## Nb1 S1 Se1, 2D form
DFT (PBE) results
electronic DOS in a window of about ±0.2 eV centered on the Fermi energy: 0.880 states/eV per atom

## BaCaNb2O6 (space group P4/mmm)
DFT (PBE) results
electronic DOS in a window of about ±0.2 eV centered on the Fermi energy: 0.247 states/eV per atom

## ordered Zr$_{0.25}$Ti$_{0.75}$N (space group Pm-3m), under uniaxial strain of +2% in the [001] direction, other dimensions fixed
DFT (PBEsol) results
electronic DOS in a window of about ±0.2 eV centered on the Fermi energy: 0.425 states/eV per atom
strain energy: 5.988 meV per atom
stress along the uniaxial loading direction (positive for tension): 9.957 GPa

## Ge2 Ni1 Pd3 Si2 (space group Pm), under uniaxial strain of +1.5% in the [100] direction, other dimensions fixed
DFT (PBE) results
electronic DOS in a window of about ±0.2 eV centered on the Fermi energy: 0.323 states/eV per atom
strain energy: 2.285 meV per atom
stress along the uniaxial loading direction (positive for tension): 3.078 GPa

## LaFe2P2 (space group I4/mmm)
RPBE results
electronic DOS in a window of about ±0.2 eV centered on the Fermi energy: 0.754 states/eV per atom

## Hf2Ti2C3N (space group R-3m), +3% uniaxial strain along [0001], other dimensions held
DFT (PBE) results
electronic DOS in a window of about ±0.2 eV centered on the Fermi energy: 0.157 states/eV per atom
strain energy: 14.74 meV per atom
stress along the uniaxial loading direction (positive for tension): 13.93 GPa

## Fe1 Li1 O2 (space group R3m)
DFT (PBE) results
remark: not the ground state; doubtful
electronic DOS in a window of about ±0.2 eV centered on the Fermi energy: 0.430 states/eV per atom
largest atomic spin magnetic moment: 3.765 μB
lab value: Fe1 Li1 O2 (tetragonal, I41/amd): ordered moment = 4.5 μB (for Fe, 77 K)

## Ru5 Ta3 W2 (space group P2/m), (001) in-plane biaxial strain of +2%
DFT (PBE) results
electronic DOS in a window of about ±0.2 eV centered on the Fermi energy: 0.600 states/eV per atom
average in-plane stress (σ$_{xx}$ + σ$_{yy}$)/2 (tensile > 0): 7.280 GPa

## PtAl (space group R-3m)
DFT (PBEsol) results
electronic DOS in a window of about ±0.2 eV centered on the Fermi energy: 0.271 states/eV per atom
average band velocity magnitude at E$_{F}$: 9.673 10⁵ m/s
relative energy vs. the P213 polymorph: 261.7 meV per atom

## Ni1 Pt1 Si1 (space group F-43m)
DFT (PBEsol) results
electronic DOS in a window of about ±0.2 eV centered on the Fermi energy: 0.514 states/eV per atom
average band velocity magnitude at E$_{F}$: 5.595 10⁵ m/s
polycrystalline shear modulus in the Voigt-Reuss-Hill approximation: 46.34 GPa
E$_{Hill}$: 129.4 GPa
c$_{11}$: 249.4 GPa
c$_{12}$: 189.0 GPa

## Co1 Ir1 Ta1 (space group Imma)
DFT (PBEsol) results
electronic DOS in a window of about ±0.2 eV centered on the Fermi energy: 1.263 states/eV per atom
spin polarization near the Fermi level: -18.26 %
largest atomic spin magnetic moment: 0.641 μB

## Ag4 Cu1 In1 Sn2 (space group Pm), (010) in-plane biaxial strain of -3%
TPSS results
electronic DOS in a window of about ±0.2 eV centered on the Fermi energy: 0.317 states/eV per atom